Simulation summary

Task: estimate the BEEF-vdW on rev-vdW-DF2 geometries result for an ordered monolayer of the phosphonic acid C11H25O3P (R-PO(OH)2 → RPO3H* + ½ H2, R = undecyl) on adsorbate-free Cu(111) surface (1-molecule cell, 4.55 molecules/nm²) (remark: this kind of calculation missed its lab check; such changes were mostly too negative).
Answer: change in work function on coating -0.88 eV

Task: estimate the HSE06 ΔSCF on r2SCAN geometries result for a Zn atom (with a share of the trapped electrons; neighbours O at 2.01, 2.01 and 2.12 Å; nearest metal Zn at 2.44 Å; 4.29 Å from the defect) at interstitial H (charge -1; as a hydroxyl; nearest metals Zn at 2.2 Å, Zn at 2.4 Å, Zn at 2.4 Å, In at 2.6 Å and Zn at 2.7 Å) in amorphous ternary oxide containing indium and zinc in a mole ratio of 1 to 3 (remark: not checked against measurements; a learned potential made the glass; it may ionize in a larger cell; metals trap two of the electrons, and in HSE06 such forms are almost never as stable as charge +1; includes a lasting rearrangement of the glass; without the cell's charged background, about 0.2 eV higher per unit of positive charge).
Answer: core-level Zn 2p binding-energy shift (relative to its element's mean in the defect-free film) -0.06 eV